Simulation summary

Q: What does DD-r2SCANH give for MgTiRhIn (F-43m) (fixed MgTiRhAl cell)?
A: The calculated band gap is 0.97 eV.

Q: What does r2SCAN+D3(BJ) give for GaClBrI (P21/m)?
A: The lowest optical-branch frequency at the BZ center (negative for an imaginary mode) is 15.13 cm-1.